First-principles data

LuSi [No. 63], substitutional Lu on the Si sublattice paired with a single Si vacancy by PBEsol + transition-state theory with r2SCAN vibrations (remark: the same calculation in r2SCAN missed its lab check on diffusion in compounds) -> log10 Dd ∥ a (defect diffusivity in cm²/s, T = 300 °C) -31.9
F adatom on Mo(110) by GGA-PBEsol (remark: not checked against measurements) -> adsorption energy relative to the free atom (negative = bound) -5.332 eV
gaseous WMe, name: methyltungsten by ωB97M-V without VV10//ωB97X-D3(BJ) -> electric dipole moment 1.19 D
180° ferroelectric domain wall lying in the (10-10) plane of wurtzite Al0.574Zn0.213Ti0.213N, the zigzag inversion boundary IDB*, one random arrangement of 216 sites by r2SCAN+rVV10 (remark: not checked against measurements; the path didn't fully converge) -> average domain wall migration barrier per unit area for a one-step advance of a flat wall 327 mJ/m²
Ru(acac)2(ads) on Ru(0001), acac: acetylacetonate by RPBE//rev-vdW-DF2 (remark: the same calculation in rev-vdW-DF2 missed its lab check) -> ΔE_form (ref. Ru(s), CH4(g), H2O(g), H2(g)) 14.07 eV
antipolar orthorhombic (Pbca) HfO2 with Sn on 12.5% of the cation sites, stress-free, one quasi-random Hf28Sn4O64 cell by HSE06 on r2SCAN+rVV10 geometries (remark: not checked against measurements) -> computed VBM–CBM gap (counting any defect levels) 5.6 eV
the intermediate in the aqueous cleavage of the Zn-O bond of Zn(OH)(H2O)2-OZn(OH)(H2O)2 (a cluster model of an oxide of In, Ga, Zn or Sn, such as IGZO or ITO) by H3PO4, 3 further explicit waters, etchant at 1 mol/L, a path on which the metal first binds the new group; at this point: with the bond whole and a new group other than water on the metal by B3LYP-D4/C-PCM -> Zn(central)–O(leaving) bond length 2.001 angstrom
clean Si0.5Ge0.5(001)-2×1, band of the bend of SiH bonded to two Ge and Si (2 modes per cell) at the reacting site after the step GeH4(g) → GeH3* + H* (at the two atoms of one dimer (bare Si and bare Si)), 2.5 nm² cell by rev-vdW-DF2 (remark: not checked against measurements; the product may have lower forms) -> out-of-plane IR intensity per cell 0.6 km/mol